* a-InGaZnO4 obtained at a quenching rate of 3 K ps⁻¹, Ga atom (bonded to 4 O; 2.79 Å from the defect) at an O vacancy holding two H (charge 0; as two H on metals; the missing O was bonded to 3 In and 1 Zn; nearest metals Zn at 1.9 Å, In at 2.2 Å, In at 2.2 Å, In at 2.3 Å and Ga at 3.1 Å): r2SCAN meta-GGA (remark: not checked against measurements; a learned potential made the glass; with the core hole its sign may differ) initial-state Ga 1s binding-energy shift (relative to its element's mean in the defect-free film) -0.25 eV, initial-state Ga 1s binding-energy shift (relative to the same atom without the defect) 0.19 eV